DFT results

Compound  Symmetry  System  Functional  Remark  Result
YHfIr2  Immm  -  r²SCAN  -  length of lattice vector a 4.615 Å; lattice parameter b 4.617 Å; c-axis length 6.966 Å; density 14.59 g/cm^3; average nearest-neighbor distance 2.891 Å; mean nearest-neighbour (NN) distance of yttrium for a coordination number of 14 3.082 Å
Sn$_2$SrSe$_3$ (10$\bar{1}$0) surface  P$\bar{3}$m1  3.7-Å-thick slab  WC  doubtful: it includes the strain energy of another functional's geometry  surface energy per unit area 0.45 J/m2